Calculated properties

Calculations on intermetallic SrCaNi in Cmcm with BEEF-vdW yield a net magnetic moment of 0.00 μB per atom.
Calculations on SnMoSc4B8Sb in P3m1 with r2SCAN yield a net magnetic moment of 0.00 μB per atom.
With r2SCAN, we obtain for Ti3C2Sb in P63/mmc a net magnetic moment of 0.00 μB per atom.
With r2SCAN, we obtain for Ta2CdC (tantalum cadmium carbide) in P-3m1 a net magnetic moment of 0.00 μB per atom.
With r2SCAN+rVV10, we obtain for H6Si2C2O3 in P321 a net magnetic moment of 0.00 μB per atom.
Calculations on In2Hf8N9 (indium hafnium nitride) in R-3m with r2SCAN yield a net magnetic moment of 0.00 μB per atom.
With r2SCAN, we obtain for Ta4Rh9Pt7 in P4/mmm (remark: the magnetic order is undecided) a net magnetic moment of 0.02 μB per atom.
With r2SCAN, we obtain for ZnCuLiGeO4 in Pc a net magnetic moment of 0.00 μB per atom.
With r2SCAN, we obtain for L12 CuNi3 a net magnetic moment of 0.43 μB per atom.
With HSE06, we obtain for Ga2InO3N in Cc a net magnetic moment of 0.00 μB per atom.
Calculations on ScHf5O12H in P21/c with r2SCAN yield a net magnetic moment of 0.00 μB per atom.
Calculations on ThTe2 (thorium telluride) in P-62m with r2SCAN+D4 yield a net magnetic moment of 0.00 μB per atom.
Calculations on HfP2O7 in P21/c with r2SCAN+rVV10 yield a net magnetic moment of 0.00 μB per atom.
With r2SCAN, we obtain for ScHf8Sn3B12 (scandium hafnium tin boride) in P-3m1 a net magnetic moment of 0.00 μB per atom.
With r2SCAN, we obtain for Y2CSe in P63/mmc a net magnetic moment of 0.00 μB per atom.
Calculations on Ti4Re2O in Fd-3m with r2SCAN yield a net magnetic moment of 0.00 μB per atom.